Calculated properties

DFT (r2SCAN) run on perovskite YGaO3 (Pnma), (100) surface, 11.1 Å film finished: VBM depth below vacuum = 6.49 eV